DFT results

compound	system	theory	remark	result
gaseous VCl3(NMe2)⁻	triplet, anion of: trichloro(dimethylamido)vanadium	B2GP-PLYP-D3(BJ)//ωB97X-D3(BJ)	the singlet is spin-contaminated, so the true gap is probably about twice this	electronic energy difference (singlet minus triplet) 0.58 eV
gaseous RhCp	name: (cyclopentadienyl)rhodium	ωB97M-V//ωB97X-D3(BJ)	the singlet is spin-contaminated, so the true gap is probably about twice this	electronic energy difference (singlet minus triplet) 0.26 eV
gaseous Nb(NtBu)⁺	triplet, cation of: (tert-butylimido)niobium	PBE0-D3(BJ)//ωB97X-D3(BJ)	the singlet is spin-contaminated, so the true gap is probably about twice this	electronic energy difference (singlet minus triplet) 0.30 eV
gaseous Mo(NtBu)	name: (tert-butylimido)molybdenum	r2SCAN-D4//ωB97X-D3(BJ)	the singlet is spin-contaminated, so the true gap is probably about twice this; a ground state's spin is unsure	electronic energy difference (singlet minus triplet) 0.06 eV
gaseous IrClBr2	name: dibromochloroiridium	r2SCAN-D4//ωB97X-D3(BJ)	-	electronic energy difference (singlet minus triplet) 0.34 eV; electronic spin-state splitting E<sub>quintet</sub> − E<sub>triplet</sub> 0.30 eV
gaseous ReS2⁻	triplet, anion of: rhenium disulfide	r2SCAN-D4//ωB97X-D3(BJ)	the singlet is spin-contaminated, so the true gap is probably about twice this	electronic energy difference (singlet minus triplet) 0.03 eV
gaseous MoO(NH2)⁻	triplet, anion of: amidooxomolybdenum	B2GP-PLYP-D3(BJ)//ωB97X-D3(BJ)	the singlet is spin-contaminated, so the true gap is probably about twice this; spin-contaminated	electronic energy difference (singlet minus triplet) 0.23 eV
gaseous Mo(NtBu)F⁻	triplet, anion of: (tert-butylimido)fluoromolybdenum	ωB97M-V//ωB97X-D3(BJ)	the singlet is spin-contaminated, so the true gap is probably about twice this	electronic energy difference (singlet minus triplet) 0.43 eV
gaseous TiCl(OEt)	name: chloro(ethoxo)titanium	ωB97M-V//ωB97X-D3(BJ)	the singlet is spin-contaminated, so the true gap is probably about twice this	electronic energy difference (singlet minus triplet) 0.32 eV
gaseous NCl2⁻	triplet, in loosely held pieces, anion of: nitrogen dichloride	B2GP-PLYP-D3(BJ)//ωB97X-D3(BJ)	-	electronic energy difference (singlet minus triplet) 0.31 eV
gaseous TiCpF	name: (cyclopentadienyl)fluorotitanium	r2SCAN-D4//ωB97X-D3(BJ)	the singlet is spin-contaminated, so the true gap is probably about twice this	electronic energy difference (singlet minus triplet) 0.30 eV
gaseous TiMeCl2⁻	triplet, anion of: dichloro(methyl)titanium	ωB97M-V//ωB97X-D3(BJ)	the singlet is spin-contaminated, so the true gap is probably about twice this	electronic energy difference (singlet minus triplet) 0.24 eV
gaseous IrFCl⁻	triplet, anion of: chlorofluoroiridium	ωB97M-V//ωB97X-D3(BJ)	the singlet is spin-contaminated, so the true gap is probably about twice this	electronic energy difference (singlet minus triplet) 0.40 eV
gaseous Co(CO)4⁺	triplet, cation of: tetracarbonylcobalt	B2GP-PLYP-D3(BJ)//ωB97X-D3(BJ)	a ground state's spin is unsure	electronic energy difference (singlet minus triplet) -0.09 eV
gaseous Si(OEt)⁻	triplet, anion of: ethoxosilicon	ωB97M-V//ωB97X-D3(BJ)	the singlet is spin-contaminated, so the true gap is probably about twice this	electronic energy difference (singlet minus triplet) 0.19 eV
gaseous Mo(CO)(PH3)	name: carbonyl(phosphine)molybdenum	r2SCAN-D4//ωB97X-D3(BJ)	the singlet is spin-contaminated, so the true gap is probably about twice this; a ground state's spin is unsure; the neutral has a lower form	electronic energy difference (singlet minus triplet) 0.19 eV
gaseous Ru(OAc)⁺	triplet, cation of: (acetato)ruthenium	ωB97M-V//ωB97X-D3(BJ)	the singlet is spin-contaminated, so the true gap is probably about twice this	electronic energy difference (singlet minus triplet) 0.35 eV
gaseous Ni(O)H⁻	triplet, anion of: hydridooxonickel	PBE0-D3(BJ)//ωB97X-D3(BJ)	the singlet is spin-contaminated, so the true gap is probably about twice this	electronic energy difference (singlet minus triplet) 0.48 eV
gaseous NbS2⁻	triplet, anion of: niobium disulfide	ωB97M-V//ωB97X-D3(BJ)	the singlet is spin-contaminated, so the true gap is probably about twice this	electronic energy difference (singlet minus triplet) 0.12 eV
gaseous Sb(OMe)	name: methoxoantimony	ωB97M-V//ωB97X-D3(BJ)	the singlet is spin-contaminated, so the true gap is probably about twice this	electronic energy difference (singlet minus triplet) 0.23 eV
gaseous TiCl2(NEt2)⁻	triplet, anion of: dichloro(diethylamido)titanium	B2GP-PLYP-D3(BJ)//ωB97X-D3(BJ)	the singlet is spin-contaminated, so the true gap may differ much	electronic energy difference (singlet minus triplet) 0.30 eV
gaseous Ni(MeCp)2	name: bis(methylcyclopentadienyl)nickel	PBE0-D3(BJ)//ωB97X-D3(BJ)	the singlet is spin-contaminated, so the true gap is probably about twice this	electronic energy difference (singlet minus triplet) 0.41 eV
gaseous MoOCl(NMe2)	name: chloro(dimethylamido)oxomolybdenum	r2SCAN-D4//ωB97X-D3(BJ)	the singlet is spin-contaminated, so the true gap may differ much; a ground state's spin is unsure	electronic energy difference (singlet minus triplet) 0.06 eV
gaseous Ir(CNMe)⁺	triplet, cation of: (methyl isocyanide)iridium	r2SCAN-D4//ωB97X-D3(BJ)	the singlet is spin-contaminated, so the true gap is probably about twice this	electronic energy difference (singlet minus triplet) 0.23 eV
gaseous TiOCl⁻	triplet, anion of: chlorooxotitanium	PBE0-D3(BJ)//ωB97X-D3(BJ)	the singlet is spin-contaminated, so the true gap is probably about twice this	electronic energy difference (singlet minus triplet) 0.18 eV
gaseous RuMe3⁺	triplet, cation of: trimethylruthenium	r2SCAN-D4//ωB97X-D3(BJ)	the singlet is spin-contaminated, so the true gap is probably about twice this	electronic energy difference (singlet minus triplet) 0.33 eV
gaseous PdOF⁺	triplet, cation of: fluorooxopalladium	PBE0-D3(BJ)//ωB97X-D3(BJ)	the singlet is spin-contaminated, so the true gap is probably about twice this	electronic energy difference (singlet minus triplet) 0.41 eV
gaseous ReI4⁺	triplet, cation of: rhenium tetraiodide	PBE0-D3(BJ)//ωB97X-D3(BJ)	the singlet is spin-contaminated, so the true gap is probably about twice this	electronic energy difference (singlet minus triplet) 0.25 eV
gaseous MoOBr3⁻	triplet, anion of: tribromooxomolybdenum	ωB97M-V//ωB97X-D3(BJ)	the singlet is spin-contaminated, so the true gap is probably about twice this	electronic energy difference (singlet minus triplet) 0.31 eV
gaseous RhF3	name: rhodium trifluoride	PBE0-D3(BJ)//ωB97X-D3(BJ)	the singlet is spin-contaminated, so the true gap is probably about twice this	electronic energy difference (singlet minus triplet) 0.36 eV
gaseous MoCl5(SMe2)⁻	triplet, anion of: pentachloro(dimethyl sulfide)molybdenum	ωB97M-V//ωB97X-D3(BJ)	the singlet is spin-contaminated, so the true gap is probably about twice this	electronic energy difference (singlet minus triplet) 0.34 eV
gaseous MoH5⁺	triplet, rearranged, cation of: molybdenum pentahydride	ωB97M-V//ωB97X-D3(BJ)	the singlet is spin-contaminated, so the true gap is probably about twice this	electronic energy difference (singlet minus triplet) 0.38 eV